Formula  Symmetry  System  Functional  Remark  Result
hydroxylated monoclinic ZrO2(-111) with 4.5 bridging OH nm⁻²  -  reaction MoCl5 → MoCl4* + Cl* at a full inhibitor layer of acetic acid (bound by AcOH + OH* → C2H3O2* + H2O; 4.5 per nm²), in-plane cell area 1.33 nm², pressure of the gas 10 Pa  transition-state theory on rev-vdW-DF2//r2SCAN+rVV10  not checked against measurements; a higher saddle may lie on the way; a surface atom is drawn up, over an unknown barrier; an unconfirmed saddle; other bonds change too; with estimated vibrations  log10(k_−1/s⁻¹) for the reverse step at 400 °C -0.3
O transfer from adsorbed HCO to the Mo/Si-terminated tetragonal MoSi2(110) surface to give CH* and O*  -  -  harmonic transition-state theory on r2SCAN+rVV10//rev-vdW-DF2  the same calculation in rev-vdW-DF2 missed its lab check on barriers  log10 of the forward rate constant in s⁻¹ at 200 °C 8.5; log10 of the forward rate constant in s⁻¹ at 300 °C 9.3; log10 of the forward rate constant in s⁻¹ at 400 °C 9.9; log10 kb (s⁻¹ per site, unit coverages) at 300 °C -5.1
BN  F-43m  interstitial B, charge +2, spin 1/2, about C3v symmetry, nucleus: B with 4 N at 1.53 to 1.60 Å, 2.33 Å from the atom with the most spin, mean of 3 alike  HSE06  this charge is never the stable one; in a test radical the isotropic part was over 25% off the all-electron value  ¹¹B Fermi contact term A_iso 21.9 MHz; A_dip(¹¹B) (A∥ = A_iso + 2A_dip) 2.53 MHz
gas-phase reaction Ta(NEtMe)5 + NH3 → Ta(NH2)(NEtMe)4 + HNEtMe  -  -  PBE0-D3(BJ)  not checked against measurements  ΔrH(298 K) -7.8 kJ/mol; reaction entropy ΔSr (298 K, 1 bar) 55 J/(mol K)
clean Si(001)-(2×1)  -  reaction SnH4(g) → SnH3* + H* (dissociative adsorption) at neighbouring atoms of two dimers in one row (bare Ge and bare Ge), A = 2.36 nm² per surface cell  HSE06-D3(BJ)//r2SCAN+rVV10  not checked against measurements  binding energy before reaction (negative if bound) -0.70 eV
α-cristobalite SiO2 (101) with silanol number αOH = 4.9 nm⁻² (single silanols)  -  C atom (in C10H29N4Ta; bonded to 3 H and C; one of 3 alike) of reacted Ta(NtBu)(NMe2)3 (turned into C10H29N4Ta (with H2 from the slab, on O)), surface coverage 0.61 nm⁻²  r2SCAN on r2SCAN+rVV10 geometries  other products may be lower  initial-state Bader charge of C (no core hole) -0.02 e; Bader charge of C with the core hole (hole charge included) -1.08 e; adsorbate's uptake of Bader electrons in response to core ionisation (overstates the charge transfer) 0.07; range (max − min) of C 1s shifts over like atoms in the initial-state approximation 0.23 eV
cleavage of the SiCl3–CF3 bond in gas-phase Si(CF3)Cl3  -  -  B2GP-PLYP-D3(BJ)//ωB97X-D3(BJ)  not checked against measurements  energy required to break the bond at T = 0 K 3.52 eV
amorphous Ga-Zn-O with Ga:Zn = 5:1  -  Ga atom (neighbours O at 1.85, 1.87, 1.91 and 1.94 Å; nearest metal Ga at 2.66 Å; 2.3 Å from the defect) at an O vacancy holding one H (charge 0; as H on metal; the missing O was bonded to 2 Ga and 2 Zn; nearest metals Zn at 1.8 Å, Ga at 1.9 Å, Zn at 2.2 Å, Ga at 2.3 Å and Ga at 3.2 Å)  r2SCAN  a learned potential made the glass; this form is never the stable one in HSE06  Ns↑ − Ns↓ in the atom's PAW sphere 0.023 electrons; spin-up minus spin-down p occupancy of the atom's PAW sphere 0.054 electrons; d spin density integrated over the atom's PAW sphere 0.024 electrons
clean (0001) facet of Ru  -  (1,3-cyclohexadiene)(p-cymene)ruthenium adsorbed on a full inhibitor layer of butanethiol (bound by BuSH → C4H9S* + ½ H2; 5.7 per nm²), in-plane cell area 1.57 nm², pressure of the gas 10 Pa  transition-state theory on rev-vdW-DF2//r2SCAN+rVV10  not checked against measurements; with estimated vibrations  log10 of the equilibrium fractional coverage by the intact molecule at 250 °C, ignoring reactions -10.3
amorphous InGaZnO4  -  O atom (bonded to 3 In and 1 Zn at 1.98 to 2.16 Å), defect-free, quenched sample 1  r2SCAN with semicore states  such values missed their lab check; a learned potential made the glass  ¹⁷O quadrupolar coupling constant C_Q -2.24 MHz
oxygen-doped wurtzite AlN (6.25% of the anion sites) with 2.08% compensating cation vacancies  -  (0001) epilayer, biaxial strain ε∥ = -1%, cell contents Al47N45O3  PBEsol  the same calculation in r2SCAN+rVV10 missed its lab check  thickness-mode electromechanical coupling coefficient kt² 5.7 %
[Cu(C2H2N3)2]− in water  -  linear, singlet, ligand bound by 2 ring N; ligand, in any protonation state: 1,2,4-triazole  B3LYP-D4/C-PCM with no outer waters  -  bond length d(Cu–N) to the ligand's ring donor atom 1.880 angstrom
bare NiAl(110)  -  surface Ni atom (bonded to 6 Al and 4 Ni, and to 2 C of the adsorbate; 0.1 Å above the adsorbate-free surface's top heavy atom; one of 2 alike) beside intact adsorbed C2H2, coverage 1.08 per nm²  PBEsol ΔSCF on r2SCAN+rVV10 geometries  its lab check passed, but had no case like this  Ni 2p3/2 binding energy (referenced to the Fermi level, calibrated to one measured line) 852.58 eV; XPS chemical shift of Ni 2p3/2 from the substrate component -0.29 eV
an isolated pair of neutral Ga and Mo atoms  -  lowest electronic state found, head-on collision, by centre-of-mass energy  scalar-relativistic MP2  not checked against measurements  r_min at 1000 eV 0.613 angstrom
monoclinic hafnia  P21/c  boron interstitial defect (B_{i}), in the q = +3 charge state  r2SCAN  such values missed their lab check  O 1s BE shift vs. defect-free bulk in the initial-state approximation (single atom 3.4 Å from the defect centre, higher-valued of 2 environments at this distance) 0.70 eV; O 1s EB(defective) − EB(pristine) in the initial-state picture for an atom 3.5 Å from the defect centre 0.86 eV; average change in oxygen 1s binding energy from its perfect-crystal value for 2 atoms 3.6 Å from the defect center (initial-state approximation) 0.88 eV
substitutional Mg_Hf defect in an o-Hf0.5Zr0.5O2 stack with TiN(111) contacts on both sides and 5.6×10¹⁴ cm⁻² of additional O  -  distance 3.0 Å to the electrode's outermost atomic plane, interface 1, bonds to 7 O, 6.3×10¹³ cm⁻²  HSE06  one site in one model; run without spin; a hybrid's energy for a metal is a doubtful reference; not checked against measurements  formation energy at the electrode's Fermi level (against hcp Mg and hcp Hf) -0.50 eV